Computed values

At the ωB97M-V/SMD//B3LYP-D4 level, the TS1 structure for attack of H3PO4 on WO2(OH)-OWO2OH (a molecular model of WO3) leading to W–O cleavage in water (2 further explicit waters, etchant at 1 mol/L, a path on which the metal first binds the new group; at this point: W-O forms) shows a W-O Wiberg bond order (bond to the leaving group) of 0.96, an IAO charge on the central W atom of 2.14 e, an IAO charge on the leaving O of -0.81 e and a Wiberg bond order of the W–O bond being formed of 0.04. At the ωB97M-V/SMD//B3LYP-D4 level, the first intermediate (INT1) of the WO2(OH)-OWO2OH + HF2⁻ reaction in water (W–O bond cleavage, cluster model of WO3) (4 further explicit waters, etchant at 1 mol/L, a path on which the metal first binds the new group; at this point: with the bond whole and a new group other than water on the metal) shows a W-O Wiberg bond order (bond to the leaving group) of 0.88, an IAO charge on the central W atom of 2.09 e, an IAO charge on the leaving O of -0.81 e and a Wiberg bond index (WBI) for the new W-F bond of 0.56.